YZr2Al (Cmcm) was studied in r²SCAN, where its wavelength (dip in reflectance) equals 550 nm and its reflectance (dip in reflectance) equals 48 %.
Ba2Sb2Te (I4/mmm) was studied in r2SCAN+rVV10, where its wavelength (dip in reflectance) equals 490 nm and its reflectance (dip in reflectance) equals 21 %.
Within r²SCAN, Sr2PdO4 (I4/mmm) is found to have a wavelength (dip in reflectance) of 510 nm and a reflectance (dip in reflectance) of 11 %.
Within r2SCAN+rVV10, Na6AgBr8 (Fm-3m) is found to have a wavelength (dip in reflectance) of 570 nm and a reflectance (dip in reflectance) of 4 %.